{"compound": "OH-terminated α-cristobalite SiO2(101) (4.9 single silanols/nm²)", "system": "etch step (*O)2(*S)SiF + HF(g) + H2O(g) → (*O)(*S)SiF2 + *OH + H2O(g) (HF breaking the Si-O back bond, with H2O as the proton's relay; S in place of one of the site's O neighbours), 1.63 nm² supercell", "method": "RPBE//r²SCAN+rVV10", "remark": "r2SCAN+rVV10 missed its lab check on barriers; a better way to the gas may need less", "overall barrier (largest rise from any state to a later one, desorption included) [eV]": 1.51}
{"compound": "HfO2(-111) (monoclinic phase, bare surface)", "system": "etch step *Hf + *OH + HF(g) → *Hf-F + H2O(g) (HF turning OH into H2O; once the site has reacted with 1 HF), 1.31 nm² supercell", "method": "RPBE//r²SCAN+rVV10", "remark": "not checked against measurements; no saddle was found; the barrier from the intact adsorbed state is unknown", "overall barrier (largest rise from any state to a later one, desorption included) [eV]": 0.20}
{"compound": "Si(111), with one H on each top Si atom", "system": "etch step (*Si)3Si• + CCl4(g) → (*Si)3SiCl + CCl3(g) (the dangling bond taking Cl from CCl4), 1.15 nm² cell", "method": "HSE06-D3(BJ)//r²SCAN+rVV10", "remark": "this method missed its lab check on barriers; no saddle was found; semilocal DFT tends to lower or remove radicals' barriers; the barrier from the intact adsorbed state is unknown", "overall barrier (largest rise from any state to a later one, desorption included) [eV]": 0.33}
{"compound": "Ru(0001) with 1.0×10¹⁴ O/cm² on its terrace", "system": "etch step *RuO + *O → RuO2(g) (the Ru is an adatom, and takes O from the terrace), 1.01 nm² supercell", "method": "r²SCAN+rVV10", "remark": "not checked against measurements; a higher saddle may lie on the way; a structure isn't fully relaxed; its electronic state is in doubt; the open-shell product is less sure; the saddle may be that of another motion", "overall barrier (largest rise from any state to a later one, desorption included) [eV]": 5.73}
{"compound": "Mo(110) with 0.9 I per nm² on its terrace", "system": "etch step *Mo + *I → MoI(g) (the Mo is an adatom, and takes I from the terrace), 1.12 nm² cell", "method": "rev-vdW-DF2//r²SCAN+rVV10", "remark": "not checked against measurements; the open-shell product is less sure", "overall barrier (largest rise from any state to a later one, desorption included) [eV]": 6.47}